Computed values

PBEsol on rescaled r2SCAN geometries predicts that a free-standing 0.82 nm thick (11-20) film of Cu2Al3 in P-3m1 (4 atomic layers, 300 K, current along [1-100]) (remark: not checked against measurements) has a G_ball/W of 6.34 G₀/nm, a specific ballistic conductance Gb/A of 0.599 ×10¹⁵ S/m², an area-normalized ballistic conductance relative to bulk of 1.01 and an electrical conductivity normalized to the bulk value for the same constant relaxation time of 0.835. HSE06 on r2SCAN+rVV10 geometries predicts that α-In₂Se₃-type AlGaSeTe₂ monolayer, atomic planes Te/Al/Se/Ga/Te from bottom to top (reversed polarity (4-fold metal at top), cell clamped to the polar one (4-fold metal at bottom)) (remark: not checked against measurements; the polar form is unstable) has an E − E_polar of -337.90 meV per 5-atom cell and a step in the planar-averaged electrostatic potential, upper vacuum minus lower of 1.490 V. r2SCAN+rVV10 predicts that the reaction 1/2 O2(g) → O(surface) on Ge(110) with a full H monolayer, one per outermost Ge, plus 4.4 adsorbed O per nm² (A = 1.36 nm² per surface cell) (remark: this method missed its lab check on metals) has an avg. reaction energy, zero to current coverage of -2.77 eV and an average ΔE of reaction over the coverage range from 1.5 per nm² to the present coverage of -2.83 eV. r2SCAN on r2SCAN+rVV10 geometries gives a surface Al atom (bonded to 5 O, and to O of the adsorbate; 0.2 Å below the adsorbate-free surface's top heavy atom) beside intact adsorbed EtOH on bare (1-102) surface of α-Al₂O₃ (coverage = 0.82/nm2) an Al Bader charge (ground state) of 2.51 e and a Q_Bader of Al (final state, incl. core-hole charge) of 2.96 e. r2SCAN+rVV10 gives a free-standing (0001) film of 10 cation layers cut from wurtzite (P63mc) ZnO (2×2 cell, with 1 × (O²⁻ added on the positive face and O²⁻ taken off on the negative face) per 36 Å² cell) (remark: not checked against measurements; the relaxation didn't fully converge) an average net cation charge from Bader analysis in cation layer 1, counted from the face with positive bound charge of 1.24 e, an average net cation charge from Bader analysis in cation layer 2, counted from the face with positive bound charge of 1.26 e, an average net cation charge from Bader analysis in cation layer 3, counted from the face with positive bound charge of 1.27 e, an average net cation charge from Bader analysis in cation layer 4, counted from the face with positive bound charge of 1.27 e, an average net cation charge from Bader analysis in cation layer 5, counted from the face with positive bound charge of 1.27 e and an average net cation charge from Bader analysis in cation layer 6, counted from the face with positive bound charge of 1.27 e. rev-vdW-DF2 predicts that a 5-atom In cluster on bare rutile TiO2(110) (unreacted with the surface) (remark: the same calculation in r2SCAN+rVV10 missed its lab check; a larger cell may hold a lower, longer shape; depends on the slab's thickness) has an energy of the heaped or upright form relative to the flat-lying form of 0.74 eV. HISS gives a barium–tantalum defect pair (Ba_Hf–Ta_Hf) in monoclinic hafnium dioxide (spin state with total moment 0 μB for defect charge -1 and 1 μB for defect charge -2) (remark: such barriers missed their lab check, and real ones can be far lower) a classical thermal barrier for electron capture from the 1D configuration-coordinate model, starting charge state -1 of 0.00 eV and a Marcus barrier height for electron trapping at the defect with charge -1 of 0.00 eV. harmonic transition-state theory on rev-vdW-DF2 predicts that the reaction TiCl4* → TiCl3* + Cl* on Al-terminated Al3Ti(110) precovered with 3.6 CH3CH(CH2)CH3 per nm² (1.4 nm² cell) (remark: this method missed its lab check on clean surfaces' barriers; the layer rearranges into a higher form than its reference, and a lower one may exist; getting through the layer probably has a higher barrier; may be too fast, as any rise to the separated fragments isn't counted) has a log₁₀ of the forward rate constant kf (s⁻¹) at 200 °C of 0.4, a log₁₀ of the forward rate constant kf (s⁻¹) at 300 °C of 2.1, a log₁₀ of the forward rate constant kf (s⁻¹) at 400 °C of 3.3 and a log10 of the reactive sticking coefficient at 300 °C, neglecting site blocking by the layer of -8.7. HSE06 hybrid DFT predicts that C on O's site next to interstitial H in HfZrO4 in Pc (on the O site with 2 Hf + 2 Zr neighbours at a mean 2.19 Å, net spin 1 μB at charge -2 and 0 μB at charge -3, in a metastable form at charge -2) (remark: one charge is never the lowest (negative U); the host also self-traps holes; such barriers missed their lab check, and real ones can be far lower) has an Eb (Marcus), hole capture, q = -3 of 1.01 eV. TASK gives an O vacancy with added F near the HfO₂/Si(001) interface (1.1 Å inside the amorphous HfO₂ layer from interface 1, the top (001) Si face) (remark: one site in one model; a metastable level in HSE06; includes a wider rearrangement of the stack; the same calculation in HSE06 missed its lab check) a defect level (0/-1) above EV of silicon of 0.27 eV. LAK ΔSCF on r2SCAN geometries gives an O atom (of a hydroxyl; neighbours In at 2.21 Å (which has 5 O), In at 2.39 Å (5 O), In at 2.41 Å (5 O); H at 0.968 Å; 0.97 Å from the defect) at interstitial H (charge -1; as a hydroxyl; nearest metals In at 2.6 Å, In at 2.7 Å, In at 2.7 Å, In at 2.7 Å and In at 2.7 Å) in amorphous In-Ga-Zn oxide (In:Ga:Zn = 4:1:1) (remark: a learned potential made the glass; the structure isn't a minimum in HSE06; it may ionize in a larger cell; metals trap two of the electrons, and in HSE06 such forms are almost never as stable as charge +1; without the cell's charged background, about 0.2 eV higher per unit of positive charge) an O 1s binding energy relative to the average for oxygen in the defect-free film of 1.43 eV. HSE06 hybrid DFT gives C on O's site with added H near the interface of amorphous Al2O3 on bixbyite In2O3(001) (6.2 Å into the bixbyite In2O3 from interface 1) (remark: one site in one model; includes a wider rearrangement of the stack; an unsure charge correction; its depth differs with its charge; the passivant doesn't stay bonded at the defect; not checked against measurements) a ΔE_pass (vs. molecular H₂, EF at bixbyite In₂O₃ midgap, negative if exothermic) of -0.45 eV. HSE06 hybrid DFT predicts that an aluminum–boron defect pair (Al_Si–B_Si) in zircon-type hafnium orthosilicate (most favourable atomic arrangement for each defect charge) (remark: the pair may not be bound; not checked against measurements) has a defect relaxation volume in charge state -2 at EF = E_VBM of -0.7 Å^3, a V_rel (q = -2, EF = CBM) of -8.5 Å^3, a strain derivative of the defect formation energy, dE_f/dε, for biaxial tension in the (001) plane, q = -2, EF at the VBM of 42 meV/%, a lowest slope of formation energy vs. tensile strain among defect orientations, uniaxial stress along [100], charge -2, Fermi level at the valence band maximum of 19 meV/% and a max. dE_f/dε over orientations (uniaxial stress ∥ [100], tensile ε > 0, q = -2, EF = E_VBM) of 21 meV/%. RPBE//rev-vdW-DF2 gives Al(N(CH3)2)3Cl adsorbed on Al/Cu-terminated η2-CuAl(001) (axes b < c < a) (remark: the same calculation in rev-vdW-DF2 missed its lab check) a formation energy E_f with respect to solid aluminum and gaseous CH₄, NH₃, HCl and H₂ of 3.84 eV. r2SCAN meta-GGA gives Ir on Si's site in zinc-blende SiGe in F-43m (an ordered alloy, charge -1) (remark: such values missed their lab check; metastable, as the same atoms form a lower defect; the ground state's spin is unsure; one k-point can split like atoms by about 0.3 eV) an initial-state Ge 2p ΔBE referenced to the defect-free host (1 atom, distance to defect center 2.4 Å, algebraic minimum over 2 nonequivalent sites at that distance) of -1.05 eV and an initial-state ΔEB(Ge 2p) w.r.t. perfect crystal (avg. of 3 atoms at r = 2.4 Å from defect center, higher-valued of 2 site types at this r) of -0.46 eV. r2SCAN meta-GGA gives Al at the Σ5 (310)[001] symmetric tilt grain boundary in bcc W (substituting for W 2.1 Å from the boundary plane, one solute atom per 0.79 nm²) (remark: this method missed its lab check) a segregation energy ΔE_seg from a bulk W substitutional site (negative if bound) of -0.05 eV. r2SCAN+rVV10 predicts that layered hexagonal (held flat) ZnO with Li on 8.33% of the cation sites and Sc on 8.33% of the cation sites (stress-free, one quasi-random Zn40Li4Sc4O48 cell) has a Zn effective coordination number of 4.4, an average bond length of Zn of 2.021 Å, a Li effective coordination number of 4.1, an average bond length of Li of 2.035 Å, a Sc effective coordination number of 4.7 and an average bond length of Sc of 2.032 Å. rev-vdW-DF2 gives Zn3 cluster on freestanding monolayer MoS₂ with one in 16 top S atoms missing (putative global minimum, unreacted with the surface) (remark: the same calculation in r2SCAN+rVV10 missed its lab check) a ΔE per atom relative to bulk metal of 0.47 eV and a binding energy per atom relative to free atoms (positive = bound) of 0.63 eV. r2SCAN meta-GGA predicts that a substitutional tantalum impurity at the hafnium site (Ta_Hf) in hafnium diboride in P6/mmm has a Bader charge on Ta of 1.46 e, a Ta magnetic moment of 0 Bohr magnetons, a defect relaxation volume of -2.7 Å^3, a shortest Ta-B interatomic distance of 2.50 Å and a shortest Ta-Hf interatomic distance of 3.13 Å. optB88-vdW//rev-vdW-DF2 predicts that N2H4 adsorbed on Mo(321) precovered with 7.2 Cl per nm² (1.11 nm² cell) (remark: the same calculation in rev-vdW-DF2 missed its lab check on clean surfaces) has a binding energy to the surface (negative if bound) of -1.81 eV and a shift in adsorption energy vs. the clean surface (positive if weaker) of 0.04 eV. r2SCAN+rVV10 predicts that an O vacancy near the interface of La-doped HfO2/SiO2 on Si(001) (4.8 Å into the amorphous HfO2 from interface 2, the first interface of SiO2 with HfO2, total charge 0, reaction: the O vacancy + H2 → 2 H on its cations) (remark: one path at one site in one model; not checked against measurements) has a backward barrier of 2.25 eV. r2SCAN meta-GGA gives diffusion of the interstitial O along the Σ3 (111)[1-10] symmetric tilt grain boundary in fluorite NiSi2 (remark: not checked against measurements) a migration energy barrier in the [1-10] direction of 1.80 eV, a migration energy barrier in the [11-2] direction of 1.80 eV, a lowest-direction migration energy relative to bulk of 0.84 eV and a migration barrier in the easiest direction minus the bulk's, plus the segregation energy of -0.87 eV. HSE06 hybrid DFT predicts that interstitial O in the SiO₂/Si(110) interface region (interface 1, 1.7 Å into the Si, coordinated by 2 Si in charge state 0 and 2 Si in charge state -2, Fermi level at the valence-band maximum of Si, relative to the O₂ molecule) (remark: one site in one model; its rebonding leaves an atom further out short of a bond; its depth differs with its charge; not checked against measurements) has a defect formation energy in charge state -1 of 0.70 eV and a defect formation energy in charge state -2 of 1.65 eV. LAK on r2SCAN geometries gives an O atom (neighbours Zn at 1.99 Å (which has 4 O), Zn at 2.02 Å (4 O), Zn at 2.02 Å (4 O), In at 2.21 Å (5 O); 2.44 Å from the defect) at an O vacancy (charge +2; the missing O was bonded to 2 In and 2 Zn; nearest metals Zn at 2.0 Å, In at 2.4 Å, Zn at 2.6 Å, In at 2.9 Å and Zn at 3.3 Å) in amorphous In-Zn mixed oxide with a molar In-to-Zn ratio of 1:5 (remark: such values missed their lab check; a learned potential made the glass; the sign means little, as η is near 1) a ¹⁷O quadrupolar coupling constant C_Q of -3.38 MHz and a η (EFG) of 0.98.